Computed values

With DFT-PBEsol, we obtain for orthorhombic LaCe5CoSn2 (space group Amm2) an avg. distance from Ce to its 2 NNs of 2.958 angstrom. Calculations on orthorhombic FrGaP (space group Immm) with DFT-PBEsol yield a volume per atom of 33 A^3/atom.